DFT results

compound & space group & system & method & average DOS within approximately ±0.4 eV of the Fermi level [states/eV per atom] \\
\hline
MgNb2Ir3 & P4/mmm & - & HSEsol & 0.604 \\
Pd2Te2SeS & - & Br substituting for Se in a sheet, 1 in 4 & DFT (LDA) & 0.483 \\